Calculated properties

At the PBEsol level, a single Os atom adsorbed on the pristine β-Si3N4(0001) surface (remark: the same calculation in r2SCAN+rVV10 missed its lab check on metal adatoms; the surface is metastable, as it has a lower form) shows an atomic adsorption energy with respect to the isolated atom (negative means binding) of -6.798 eV.
According to r²SCAN+rVV10, a single Al adatom on fully H-passivated 4H-SiC(0001), one H on every outermost Si atom (remark: this method missed its lab check on metal adatoms; may depend on the cell and k-mesh) has an atomic adsorption energy with respect to the isolated atom (negative means binding) of -0.305 eV.
At the rev-vdW-DF2 level, a single In adatom on diamond(111), with one H on each top C atom (remark: the same calculation in r2SCAN+rVV10 missed its lab check on metal adatoms) shows an atomic adsorption energy with respect to the isolated atom (negative means binding) of -0.285 eV.
At the RPBE level, an isolated Ta adatom on Co(0001) under 1.5% biaxial tensile strain (remark: the same calculation in r2SCAN+rVV10 missed its lab check on metal adatoms) shows an atomic adsorption energy with respect to the isolated atom (negative means binding) of -6.037 eV.
According to PBEsol, a single bismuth atom on the (100) face of aluminum (remark: the same calculation in r2SCAN+rVV10 missed its lab check on metal adatoms) has an atomic adsorption energy with respect to the isolated atom (negative means binding) of -3.668 eV.
At the rev-vdW-DF2 level, an isolated Re atom adsorbed on the basal plane of single-layer 1T-HfS2 (remark: the same calculation in r2SCAN+rVV10 missed its lab check on metal adatoms) shows an atomic adsorption energy with respect to the isolated atom (negative means binding) of -4.279 eV.
At the PBEsol level, a single phosphorus atom on the (0001) face of osmium (remark: not checked against measurements) shows an atomic adsorption energy with respect to the isolated atom (negative means binding) of -6.105 eV.
At the r²SCAN+rVV10 level, an isolated Ge atom adsorbed on the basal plane of single-layer 1T-PtSe2 (remark: not checked against measurements) shows an atomic adsorption energy with respect to the isolated atom (negative means binding) of -2.315 eV.
At the RPBE level, a single Ru adatom on Pt(111) under 1.5% of biaxial tension (remark: the same calculation in r2SCAN+rVV10 missed its lab check on metal adatoms; the program warned about an electronic state) shows an atomic adsorption energy with respect to the isolated atom (negative means binding) of -4.292 eV.
At the RPBE level, one Au adatom on the Ru(0001) surface biaxially compressed by 3% (remark: the same calculation in r2SCAN+rVV10 missed its lab check on metal adatoms) shows an atomic adsorption energy with respect to the isolated atom (negative means binding) of -2.659 eV.
At the PBEsol level, an isolated Mg atom adsorbed on the basal plane of single-layer 1T-ZrS2 (remark: the same calculation in r2SCAN+rVV10 missed its lab check on metal adatoms) shows an atomic adsorption energy with respect to the isolated atom (negative means binding) of -2.187 eV.
According to r²SCAN+rVV10, a single yttrium atom on the (110) face of molybdenum (remark: this method missed its lab check on metal adatoms) has an atomic adsorption energy with respect to the isolated atom (negative means binding) of -5.169 eV.
According to r²SCAN+rVV10, a lone Na atom on otherwise adsorbate-free θ-TaN(0001) with Ta as the outermost layer (remark: this method missed its lab check on metal adatoms; the program warned about an electronic state; the slab's magnetism may be an artefact) has an atomic adsorption energy with respect to the isolated atom (negative means binding) of -2.586 eV.
According to PBEsol, an isolated W adatom on Ag(111) under 3% biaxial tensile strain (remark: the same calculation in r2SCAN+rVV10 missed its lab check on metal adatoms) has an atomic adsorption energy with respect to the isolated atom (negative means binding) of -2.765 eV.
At the RPBE level, an isolated Ta adatom on Ti(0001) under 3% biaxial tensile strain (remark: the same calculation in r2SCAN+rVV10 missed its lab check on metal adatoms; functionals disagree on its spin) shows an atomic adsorption energy with respect to the isolated atom (negative means binding) of -5.427 eV.
At the r²SCAN+rVV10 level, a single Fe adatom on Nb(110) (remark: this method missed its lab check on metal adatoms; functionals disagree on its spin) shows an atomic adsorption energy with respect to the isolated atom (negative means binding) of -3.863 eV.
According to RPBE, a single Co adatom on one layer of pseudomorphic Ir on Rh(111) (remark: the same calculation in r2SCAN+rVV10 missed its lab check on metal adatoms; the added element's arrangement is assumed) has an atomic adsorption energy with respect to the isolated atom (negative means binding) of -3.493 eV.
At the RPBE level, one Zn atom adsorbed on two epitaxial Zn monolayers constrained to the in-plane lattice of their Cu(100) substrate (remark: the same calculation in r2SCAN+rVV10 missed its lab check on metal adatoms; a lower site may have been missed; the adatom is metastable, as it's lower once it enters or rearranges the surface; the adatom is partly embedded, or the surface buckles under it; the added element's arrangement is assumed) shows an atomic adsorption energy with respect to the isolated atom (negative means binding) of -0.637 eV.
According to PBEsol, a single Na adatom on clean Ge(100)-p(2×2) with buckled dimers (remark: the same calculation in r2SCAN+rVV10 missed its lab check on metal adatoms; it lies within the top layers, so is no ordinary adatom) has an atomic adsorption energy with respect to the isolated atom (negative means binding) of -2.069 eV.
According to r²SCAN+rVV10, a single B adatom on W(211) (remark: not checked against measurements; the program warned about an electronic state; the slab's magnetism may be an artefact) has an atomic adsorption energy with respect to the isolated atom (negative means binding) of -6.561 eV.
According to r²SCAN+rVV10, a single indium atom on the (0001) face of magnesium (remark: this method missed its lab check on metal adatoms) has an atomic adsorption energy with respect to the isolated atom (negative means binding) of -2.053 eV.
According to r²SCAN+rVV10, an isolated N adatom on the bare TaC(100) surface (remark: not checked against measurements) has an atomic adsorption energy with respect to the isolated atom (negative means binding) of -5.096 eV.
According to PBEsol, a single Au adatom on Re(0001) (remark: the same calculation in r2SCAN+rVV10 missed its lab check on metal adatoms) has an atomic adsorption energy with respect to the isolated atom (negative means binding) of -3.834 eV.
According to RPBE, a single hydrogen atom on the (100) face of iron (remark: not checked against measurements) has an atomic adsorption energy with respect to the isolated atom (negative means binding) of -2.533 eV.
According to rev-vdW-DF2, an isolated Mn adatom on O-terminated TiN(111) (a full O monolayer in place of the next N layer) (remark: the same calculation in r2SCAN+rVV10 missed its lab check on metal adatoms; an idealized termination) has an atomic adsorption energy with respect to the isolated atom (negative means binding) of -2.659 eV.
At the rev-vdW-DF2 level, a single Pd adatom on bare NiAl(110) (remark: the same calculation in r2SCAN+rVV10 missed its lab check on metal adatoms) shows an atomic adsorption energy with respect to the isolated atom (negative means binding) of -3.886 eV.
At the r²SCAN+rVV10 level, a single aluminum atom on the (100) face of gold (remark: this method missed its lab check on metal adatoms) shows an atomic adsorption energy with respect to the isolated atom (negative means binding) of -4.454 eV.
According to HSE06+D3(BJ)//r²SCAN+rVV10, a single C adatom on bare GaAs(110) (remark: not checked against measurements; the adatom is metastable, as it's lower once it enters or rearranges the surface) has an atomic adsorption energy with respect to the isolated atom (negative means binding) of -3.912 eV.
At the r²SCAN+rVV10 level, an isolated Sb adatom on the bare ZrN(100) surface (remark: not checked against measurements; the program warned about an electronic state) shows an atomic adsorption energy with respect to the isolated atom (negative means binding) of -3.509 eV.
According to RPBE, a single iridium atom on the (111) face of palladium (remark: the same calculation in r2SCAN+rVV10 missed its lab check on metal adatoms; the slab's magnetism may be an artefact) has an atomic adsorption energy with respect to the isolated atom (negative means binding) of -3.794 eV.
At the r²SCAN+rVV10 level, a single Mo adatom on Ta(110) with Ge in a quarter of its top layer (remark: this method missed its lab check on metal adatoms; the adatom is metastable, as it's lower once it enters or rearranges the surface; the clean slab's structure differs between functionals; the added element's arrangement is assumed) shows an atomic adsorption energy with respect to the isolated atom (negative means binding) of -4.965 eV.
At the RPBE level, a single Pb adatom on Ni(111) (remark: the same calculation in r2SCAN+rVV10 missed its lab check on metal adatoms) shows an atomic adsorption energy with respect to the isolated atom (negative means binding) of -3.418 eV.